1. NaLiSn4Cl10 (space group I422): MACE-MPA-0 (machine-learned potential) E_form -1.25 eV/atom
2. V2Cu3 (space group I4/mmm): MACE-MPA-0 (machine-learned potential) E_form 0.11 eV/atom
3. URuAl5 (space group P4/mmm): GAM (remark: not the ground state; doubtful) E_form -0.19 eV/atom
4. ordered Cd0.5Zn0.5S (space group Pna2_1): PBEsol E_form -0.71 eV/atom
5. Ni2Pd2Au3In2 (space group P-1), P-1 chemical order, 57% hetero-pairs: HSE06 (remark: doubtful: it includes the strain energy of another functional's geometry) E_form -0.26 eV/atom
6. SrZnOTe (space group P63mc): HSE06 (remark: doubtful: it includes the strain energy of another functional's geometry) E_form -1.75 eV/atom
7. TaAg6Al5 (space group Cmmm): HSE06 (remark: doubtful: it includes the strain energy of another functional's geometry) E_form 0.09 eV/atom
8. Cs2HAuI6 (space group I4/mmm): PET-OMat-S (machine-learned potential) E_form -0.81 eV/atom
9. MgSnF6 (space group R-3): PBEsol E_form -2.92 eV/atom
10. AgAlSTe (space group C2), C2 order: SevenNet-l3i5 (machine-learned potential) E_form -0.53 eV/atom
11. ordered AlSb0.875As0.125 (space group Fmm2): PBEsol E_form -0.14 eV/atom
12. Au2CdSiS3Te (space group Cm): PET-MAD-S 1.6 (machine-learned potential) E_form -0.35 eV/atom
13. KHBr2 (space group I4/mcm): rSCAN E_form -1.24 eV/atom
14. ordered V3Sn0.5Si0.5 (space group Pm-3): RPA@PBEsol (remark: doubtful: it includes the strain energy of another functional's geometry) E_form -0.29 eV/atom
15. Mn4AuC2As (space group P-6m2): r2SCAN+rVV10 E_form -0.14 eV/atom
16. ordered Sr0.5Ca0.5Bi3 (space group Amm2): rMS-RPBEl (remark: doubtful: it includes the strain energy of another functional's geometry) E_form -0.43 eV/atom
17. Ga2AlB3N6 (space group P-62m): PET-OMat-S+D3(BJ) (machine-learned potential) E_form -0.11 eV/atom
18. InGa3N2As2 (space group R3m): WC (remark: doubtful: it includes the strain energy of another functional's geometry) E_form -0.05 eV/atom
19. Ti7Ni6 (space group R-3m): HSE06 E_form -0.27 eV/atom
20. MnMoP2 (space group P6_3/mmc): AM05 E_form -0.69 eV/atom
21. PdNi3GeSi3 (space group R3): LAK (remark: doubtful: it includes the strain energy of another functional's geometry) E_form -0.11 eV/atom
22. WMo3S4Te4 (space group P-6m2): rev-vdW-DF2 E_form -0.55 eV/atom
23. GaB4N3P2 (space group R3m): PET-OMat-S (machine-learned potential) E_form -0.34 eV/atom
24. Cs2GeCl2At2 (space group I4/mmm): r2SCAN E_form -1.48 eV/atom
25. Cs4Pb2Cl4IBr3 (space group Amm2): PBEsol E_form -1.62 eV/atom
26. CrFe2S4 (space group Cm): BEEF-vdW (remark: doubtful: it includes the strain energy of another functional's geometry) E_form -0.45 eV/atom
27. Ga8C4S2TeSe (space group Imm2): PBEsol E_form 0.34 eV/atom
28. SrCaFeGeO6 (space group F-43m): r2SCAN E_form -2.34 eV/atom
29. TaNi7 (space group Fm-3m): LDA (remark: doubtful: it includes the strain energy of another functional's geometry) E_form -0.14 eV/atom
30. Fe3Ir (space group P4/mmm): PET-OMat-S (machine-learned potential) E_form -0.03 eV/atom
31. MgZn3SeTe3 (space group Amm2): PBEsol E_form -0.52 eV/atom
32. Mg3Y3AgCuZn (space group P-6): optB88-vdW (remark: doubtful: it includes the strain energy of another functional's geometry) E_form -0.29 eV/atom